Calculated properties

formula	case	theory	remark	result
Q³ α-cristobalite SiO2(101) surface (4.9 SiOH nm⁻²)	band of the bend of OH bonded to Si (mixed with the C-C stretch of CH3 bonded to C; the lower in wavenumber of 2 such; 2 modes per cell) at the reacting site after the step O-SiMe3* + SiH2(NEt2)2 → O-SiH2(NEt2)* + SiMe3(NEt2) (earlier: SiMe3(NMe2) binds at O-H and loses NMe2 as HNMe2), 1.6 nm² per periodic cell	rev-vdW-DF2	such values missed their lab check in r2SCAN+rVV10; the product may have lower forms	harmonic band position averaged over modes with intensities as weights 1019 1/cm
hydroxylated (-111)-oriented monoclinic HfO2 surface with 2.3 × 10¹⁴ terminal and 2.3 × 10¹⁴ bridging OH per cm²	band of the umbrella of CH3 bonded to In (2 modes per cell) at the reacting site after the step O-H* + InMe3 → O-InMe2* + CH4, 1.3 nm² per periodic cell	r2SCAN+rVV10	such values missed their lab check in r2SCAN+rVV10; noisy force constants; the product may have lower forms	harmonic band position averaged over modes with intensities as weights 1183 1/cm; vibrational wavenumber in the harmonic approximation with hydrogen exchanged for deuterium 913 1/cm